According to MACE-MPA-0 (machine-learned potential), the tetragonal Ir3Rh5 (110) surface (space group P4/mmm) (film thickness 5.7 Å) has a surface energy of 2.5 J/m².

At the HSE06 hybrid DFT level, the tetragonal BaGeP2 (110) surface (space group I-42d) (film thickness 5.1 Å) shows a theoretical band gap of 1.9 eV.

According to r2SCAN meta-GGA, the neutral As vacancy in orthorhombic In4NP2As (space group Amm2) (periodic cell with 32 atoms) has a mean outward shift of the defect site's first shell of neighbours of -0.263 Å and a largest shift of a host atom of 0.529 Å.

At the HSE06 hybrid DFT level, N on the O site in cubic BaSrHfNbO6 (space group F-43m) (sublattice concentration 1/24) shows a density of states within about 0.4 eV of the Fermi level of 0.180 states/eV per atom.

According to vdW-DF2, Cd on the Pd site (13-fold site) in triclinic Pd8SnAs2 (space group P-1) (sublattice concentration 1/24) has a density of states within about 0.4 eV of the Fermi level of 0.373 states/eV per atom.

According to HSE06 hybrid DFT, MgGaAlSeS2Te (space group P1) has a density of 3.643 g/cm³, a mean distance to the nearest neighbour of 2.366 Å, a lattice constant a of 5.670 Å, a lattice constant b of 5.920 Å, a lattice constant c of 6.567 Å and a mean distance from Se to its 3 nearest neighbours of 2.465 Å.

At the DFT (PBEsol) level, the (001) surface of La5Ga2 (space group C2/c) (4.3 Å film) shows a density of states within about 0.2 eV of the Fermi level of 1.403 states/eV per atom.

At the vdW-DF-cx level, the neutral Al vacancy (next to 6 Al and 6 Hf) in trigonal Hf3VAl2C2 (space group P3m1) (periodic cell with 32 atoms) shows a density of states within about 0.4 eV of the Fermi level of 0.535 states/eV per atom, a spin polarisation near the Fermi level of 2.04 % and a largest spin moment on one atom of 0.073 μB.

According to DFT (PBEsol), In on the Pd site (site 3 of 4) in tetragonal Nb2PtPd9 (space group P4/mmm) (sublattice concentration 1/18) (remark: doubtful) has a substitution energy of 1.5 eV.

At the HSE06 hybrid DFT level, Fe on the Mo site in molybdite (MoO3) (12.5% Fe substitution) shows a theoretical widest gap near the Fermi level of 2.109 eV, a theoretical gap between filled and empty levels of 2.109 eV, a net spin moment of the cell of 2 μB and a largest spin moment on one atom of 1.980 μB. Experiment gives undoped MoO3 (Pnma) a band gap of 2.9 eV.

According to DFT (PBEsol), the neutral W vacancy (next to 8 Al and 4 Cu) in tetragonal W3MoCu2Al10 (space group P4/mmm) (periodic cell with 32 atoms) has a density of states within about 0.4 eV of the Fermi level of 0.258 states/eV per atom.

At the DFT (PBEsol) level, monoclinic Fe5Si (space group P2/m) shows a theoretical band gap of 0.0 eV.

At the r2SCAN meta-GGA level, the (110) surface of YB6 (space group Pm-3m) (14.4 Å film) shows a theoretical band gap of 0.0 eV.

According to Hartree-Fock, β-Ge3N4 (space group P63/m) has a theoretical widest gap near the Fermi level of 12.07 eV and a theoretical gap between filled and empty levels of 12.07 eV.

According to DFT (PBEsol), tetragonal Ti6NbVCo8 (space group I4/mmm) has an energy of formation of -0.3 eV per atom.

At the HSE06 hybrid DFT level, monoclinic Rb2AuCuTe2 (space group C2/m) shows a shortest distance between two atoms of 2.470 Å.

At the r2SCAN meta-GGA level, a neutral Cr interstitial in rhombohedral Zn2Cr3AlSe8 (space group R-3m) (periodic cell with 28 atoms) shows a largest shift of a host atom of 0.307 Å.

According to DFT-LDA, the rhombohedral Sc2Pd3Sn2 (11-20) surface (space group R3m) (film thickness 9.1 Å) has a density of states within about 0.2 eV of the Fermi level of 0.765 states/eV per atom.

At the HSE06 hybrid DFT level, a neutral Sb-on-P antisite (site 1 of 2) in Ga6P2AsSb3 (space group P3m1) (36-atom cell, from the pure elements) (remark: doubtful: it includes the strain energy of another functional's geometry) shows a defect formation energy of 0.2 eV.

According to rev-vdW-DF2, ZrGeSSe3 (space group Cmc21) has a mean electron mass of 0.47 electron masses.

At the r2SCAN meta-GGA level, the monoclinic Y6BSe3S2 (010) surface (space group C2/m) (film thickness 17.6 Å) shows a mean distance to the nearest neighbour of 2.679 Å, a distance between the film's outermost nuclei of 16.11 Å and a shortest distance between two atoms of 2.466 Å.

According to vdW-DF3-opt1, the tetragonal TaMo2 (110) surface (space group P4/mmm) (film thickness 6.7 Å) (remark: doubtful: it includes the strain energy of another functional's geometry) has a surface energy of 3.2 J/m².

At the r2SCAN+SOC level, the neutral Hf vacancy (site 2 of 2) in rhombohedral BaHf4S8 (space group R-3m) (periodic cell with 26 atoms) shows a density of states within about 0.4 eV of the Fermi level of 0.357 states/eV per atom.

At the HSE06 hybrid DFT level, the monoclinic Ni2AlP (010) surface (space group P21/c) (film thickness 8.2 Å) shows a theoretical band gap of 0.0 eV.

At the DFT (PBEsol) level, Be substituting for Co in L12 TaCo3 (space group Pm-3m) (8.33% Be) shows a density of states within about 0.4 eV of the Fermi level of 0.958 states/eV per atom.

According to DFT-LDA, neutral Cu on the Ti site (next to 5 Al, 7 Cu and 4 Ti) in orthorhombic TiCuAl (space group Amm2) (periodic cell with 36 atoms) has a density of states within about 0.4 eV of the Fermi level of 0.890 states/eV per atom, a spin polarisation near the Fermi level of -1.48 %, a net spin moment of the cell of 5.748 μB and a largest spin moment on one atom of 0.818 μB.

At the r2SCAN meta-GGA level, Fe on the Cr site in cubic TaWCr2 (space group Fm-3m) (sublattice concentration 1/16) shows a lattice constant a of 6.081 Å, a mean distance from the doped site to its 8 nearest neighbours of 2.635 Å and a change in volume per atom of -0.278 %.

According to r2SCAN meta-GGA, a neutral Sr interstitial in tetragonal SrMg2Sn2 (space group P4/nmm) (30-atom supercell, referenced to the pure elements) has a defect formation energy of 1.9 eV.

At the r2SCAN meta-GGA level, Sb on the Ge site (site 1 of 4) in monoclinic LaYNi2Ge4 (space group C2) (sublattice concentration 1/16) shows a density of states within about 0.4 eV of the Fermi level of 0.398 states/eV per atom.

According to HSE06 hybrid DFT, S substituting for Se (3-fold site) in a sheet of As2Se3 (1 in 27) has an ionization potential of 5.7 eV.

According to r2SCAN meta-GGA, Bi on the Se site in tetragonal CuGa2AsSe2 (space group I-4m2) (sublattice concentration 1/10) has a lattice constant a of 3.981 Å, a lattice constant c of 17.14 Å, a mean distance from the doped site to its 4 nearest neighbours of 2.654 Å and a change in volume per atom of 2.240 %.

According to DFT (PBEsol), cubic Cs2TaBr6 (space group Fm-3m) has a density of states within about 0.4 eV of the Fermi level of 0.749 states/eV per atom.